[LDA] ZnBaAsF (P4/nmm, no. 129): Hill shear modulus = 36.76 GPa, modulus of elasticity (Hill average) = 93.50 GPa, elastic stiffness coefficient c11 = 134.6 GPa, elastic stiffness coefficient c12 = 32.06 GPa, elastic stiffness coefficient c13 = 49.24 GPa
[PET-MAD-S 1.6 (machine-learned potential)] Mo2Ga (P63/mmc): Hill shear modulus = 29.98 GPa, modulus of elasticity (Hill average) = 85.52 GPa, elastic stiffness coefficient c11 = 268.9 GPa, elastic stiffness coefficient c12 = 212.2 GPa, elastic stiffness coefficient c13 = 93.66 GPa, elastic stiffness coefficient c33 = 405.9 GPa
[MACE-MPA-0 (machine-learned potential)] Hf2NbC2N (P3m1, no. 156): Hill shear modulus = 174.2 GPa, modulus of elasticity (Hill average) = 432.6 GPa, elastic stiffness coefficient c11 = 504.6 GPa, elastic stiffness coefficient c12 = 163.3 GPa, elastic stiffness coefficient c13 = 168.1 GPa, elastic stiffness coefficient c33 = 504.9 GPa
[GGA-PBEsol] In2GaSb3 (I-4m2): Hill shear modulus = 22.55 GPa, modulus of elasticity (Hill average) = 57.99 GPa, elastic stiffness coefficient c11 = 78.48 GPa, elastic stiffness coefficient c12 = 21.85 GPa, elastic stiffness coefficient c13 = 34.85 GPa, elastic stiffness coefficient c33 = 66.12 GPa
[SevenNet-0 (machine-learned potential)] FePtCoNi (Pmmm): Hill shear modulus = 42.75 GPa, modulus of elasticity (Hill average) = 113.6 GPa, Poisson's ratio from the Hill-averaged bulk and shear moduli = 0.329, aggregate compressional wave velocity VP = 3.682 km/s, isotropic aggregate VS = 1.861 km/s, θD from the mean sound velocity = 268.4 K
[PET-OMAD-S (machine-learned potential)] ordered Y3Sc0.5Ga0.5N4 (P2/m, no. 10): Hill shear modulus = 99.69 GPa, modulus of elasticity (Hill average) = 249.5 GPa, Poisson's ratio from the Hill-averaged bulk and shear moduli = 0.252, aggregate compressional wave velocity VP = 7.119 km/s, isotropic aggregate VS = 4.101 km/s, θD from the mean sound velocity = 572.1 K
[r2SCAN+D3(BJ)] wurtzite AlP (P6_3mc, no. 186): Hill shear modulus = 49.90 GPa, modulus of elasticity (Hill average) = 126.9 GPa, elastic stiffness coefficient c11 = 166.3 GPa, elastic stiffness coefficient c12 = 64.17 GPa, elastic stiffness coefficient c13 = 45.87 GPa
[SevenNet-l3i5 (machine-learned potential)] TaSiC2 (P3m1): Hill shear modulus = 65.56 GPa, modulus of elasticity (Hill average) = 177.3 GPa, elastic stiffness coefficient c11 = 309.1 GPa, elastic stiffness coefficient c12 = 135.8 GPa, elastic stiffness coefficient c13 = 147.9 GPa, elastic stiffness coefficient c33 = 321.9 GPa